DFT results

Ir4Cu3 (R3) (at 20 GPa) was studied in HSE06, where its volume equals 12 Å3/atom. Within AM05, trigonal YZrAu₂Ge₂ (P3m1) is found to have a volume of 19 Å3/atom. Within PET-OMAD-S (machine-learned potential), orthorhombic SnPbGe₂ (Pmc2₁) (under biaxial strain of +1.6% in the (001) plane) is found to have a lowest zone-center optical phonon frequency (negative if imaginary) of 23.44 cm⁻¹. tetragonal YSc₂InN₄ (P4/mmm) (under biaxial strain of +1% in the (001) plane) was studied in SOGGA (remark: without LO-TO splitting), where its highest Γ-point phonon frequency equals 530 cm⁻¹. rhombohedral Ga₃Al₂PSb₄ (R3m) was studied in PET-OMAD-S (machine-learned potential), where its lowest zone-center optical phonon frequency (negative if imaginary) equals 32.87 cm⁻¹. Within HSE06, orthorhombic Zr₂Ni₂Sn (Cmmm) ((010) plane strained biaxially by +1.5%, remaining dimensions unchanged) is found to have a calculated VBM–CBM gap of 0.0 eV. Within PET-MAD-S 1.6 (machine-learned potential), tetragonal PtPd₂Ga (P4/mmm) is found to have a lowest zone-center optical phonon frequency (negative if imaginary) of 97.06 cm⁻¹. orthorhombic W₂IrPt (Pmmm) was studied in TM, where its density of states within about 0.2 eV of the Fermi energy equals 0.559 states/eV per atom and its average electron speed at the Fermi level equals 4.780 10⁵ m/s.